DFT results

YPS4 (space group I41/acd, #142), (101) surface, slab: large / learned potential, on a structure that it relaxed and DFT didn't / adsorption energy of CO predicted by a machine-learned interatomic potential on its own optimized structure, with no DFT optimization: -0.55 eV